1. Cs2Al2Se3S [Pm]: DFT (PBEsol) vt (polycrystal) 1.260 km s⁻¹, Debye temperature derived from elastic moduli 127.1 K
2. monoclinic Al2 Mg1 S2 Se2 [C2, No. 5]: DFT (PBEsol) vt (polycrystal) 2.493 km s⁻¹, Debye temperature derived from elastic moduli 291.3 K
3. HfTi2Zn2Al2 [Cm], Cm order with 70% unlike pairs: SevenNet-0 (machine-learned potential) vt (polycrystal) 1.992 km s⁻¹, Debye temperature derived from elastic moduli 263.3 K
4. Pb2Cd2SnSe5 [P-1], P-1 order with 60% unlike pairs: MACE-MPA-0 (machine-learned potential) vt (polycrystal) 1.649 km s⁻¹, Debye temperature derived from elastic moduli 182.9 K
5. orthorhombic Ag1 Cd1 Cu1 Se2 Si1 Te2 [Aem2, No. 39]: PET-OMat-S+D3(BJ) (machine-learned potential) vt (polycrystal) 1.647 km s⁻¹, Debye temperature derived from elastic moduli 185.9 K
6. tetragonal Co1 Pt3 Si4 Sr2 [P-4m2, No. 115]: r2SCAN meta-GGA vt (polycrystal) 2.422 km s⁻¹, Debye temperature derived from elastic moduli 308.3 K
7. CaCoGe [Pnma], at 6 GPa: HSE06 hybrid DFT vt (polycrystal) 3.085 km s⁻¹, Debye temperature derived from elastic moduli 405.2 K
8. tetragonal Ag1 Ir6 Ni1 [P4/mmm, No. 123]: DFT (PBEsol) vt (polycrystal) 2.611 km s⁻¹, Debye temperature derived from elastic moduli 361.1 K
9. triclinic Br4 In1 Na2 Tl1 [P-1, No. 2]: PET-MAD-S 1.6 (machine-learned potential) vt (polycrystal) 1.355 km s⁻¹, Debye temperature derived from elastic moduli 142.4 K
10. Sr2RhMnN [P4/mmm]: r2SCAN meta-GGA vt (polycrystal) 2.576 km s⁻¹, Debye temperature derived from elastic moduli 302.4 K
11. cubic Cu2 Sc1 Zn1 [Pm-3m, No. 221]: PET-OMAD-S (machine-learned potential) vt (polycrystal) 2.313 km s⁻¹, Debye temperature derived from elastic moduli 318.3 K
12. ZrCo2Al [Pm-3m]: MACE-MPA-0 (machine-learned potential) vt (polycrystal) 2.714 km s⁻¹, Debye temperature derived from elastic moduli 377.4 K